* lithium titanium phosphide Li₂TiP₂ (No. 122): r2SCAN+rVV10 V/N 18.9 Å³ per atom
* radium magnesium fluoride Ra₂MgF₆ (No. 164): r2SCAN meta-GGA calculated E_gap 7.85 eV
* Heusler MgNi₂In: r2SCAN meta-GGA magnetic moment 0.00 μ_B/atom
* SrCaH2F2 (P21/m): optB86b-vdW magnetic moment 0.00 μ_B/atom
* scandium hafnium selenide ScHf₂Se₆ (No. 162): r2SCAN+rVV10, from the optical spectrum plasma frequency of the conduction electrons 2.83 eV
* scandium aluminum oxide ScAlO₃ (No. 160): GW (G₀W₀@r2SCAN) calculated E_gap 7.07 eV
* Sc4Sn3 (I-43d): r2SCAN meta-GGA V/N 23.9 Å³ per atom
* ZnTiF6 (Fm-3m): r2SCAN meta-GGA heat of formation -3.28 eV/atom
* thallium silver tantalum oxide TlAgTa₂O₆ (No. 44): r2SCAN meta-GGA magnetic moment 0.00 μ_B/atom
* potassium copper aluminum telluride KCuAl₂Te₄ (No. 40): HSE06 hybrid DFT calculated E_gap 1.58 eV
* barium rhenium oxide BaRe₂O₈ (No. 87): HSE06 hybrid DFT calculated smallest direct band-gap energy Eg,dir 5.80 eV
* sodium palladium fluoride Na₂PdF₄ (No. 14): r2SCAN meta-GGA optical dielectric constant 2.35